Sn2IF3 (space group Cmcm), electrons by HSE06+SOC → thermoelectric power at room temperature and a carrier density of 1e+18 cm⁻³ -504 μV K⁻¹, thermoelectric power at room temperature and a carrier density of 1e+19 cm⁻³ -318 μV K⁻¹, thermoelectric power at room temperature and a carrier density of 1e+20 cm⁻³ -175 μV K⁻¹, thermoelectric power at room temperature and a carrier density of 1e+21 cm⁻³ -64 μV K⁻¹
LaHfF7 (space group P21) by r²SCAN (remark: signs depend on the cell's orientation) → r22 (ionic) -0.49 pm/V, r32 (ionic) -0.31 pm/V, r52 (ionic) -0.19 pm/V, r43 (ionic) -0.19 pm/V, r61 (ionic) -0.10 pm/V, r12 (ionic) -0.08 pm/V
BeGeAsP (space group Cc), holes by r2SCAN+SOC (remark: The undoped crystal's own electrons and holes change the coefficient by 10 μV/K or more up to 10¹⁸ per cm³ at 900 K, and the second set's often at heavier doping and lower temperature too. Those values hang on the gap, and on giving electrons and holes the same relaxation time. r2SCAN usually makes a gap too narrow. HSE06 gives these bands a gap of 1.33 eV) → thermoelectric power at 600 K and a carrier density of 1e+18 cm⁻³ 548 μV K⁻¹, thermoelectric power at 600 K and a carrier density of 1e+19 cm⁻³ 355 μV K⁻¹, thermoelectric power at 600 K and a carrier density of 1e+20 cm⁻³ 188 μV K⁻¹, thermoelectric power at 600 K and a carrier density of 1e+21 cm⁻³ 72 μV K⁻¹
BaMn2O(PO4)2 (space group C2) by r2SCAN+U → specific isochoric heat capacity cv at T = 298 K 0.524 kJ/(kg K)
Zn2Mn2Nb2O9 (space group P-3c1) by r2SCAN+U → max. phonon frequency 784 cm^-1, average phonon frequency ⟨ω⟩ 332 cm^-1, θD (from mean phonon frequency) 638 K, largest phonon DOS gap 0 cm^-1, E_ZPE 61.8 meV/atom, specific isochoric heat capacity cv at T = 298 K 0.517 kJ/(kg K)
Ca2MoO4 (space group Pbca), 300 K by r2SCAN+U → a-axis lattice thermal conductivity 6.3 W m⁻¹ K⁻¹, κph ∥ b 5.8 W m⁻¹ K⁻¹, lattice part of the thermal conductivity along c 5.1 W m⁻¹ K⁻¹
MgZn2BeO4 (space group I-42m) by r²SCAN → specific isochoric heat capacity cv at T = 298 K 0.625 kJ/(kg K)
RbLi2(NH2)3 (space group Cmcm) by r2SCAN+rVV10 (remark: has imaginary modes) → frequency of the most unstable phonon mode -245 cm^-1, max. phonon frequency 3508 cm^-1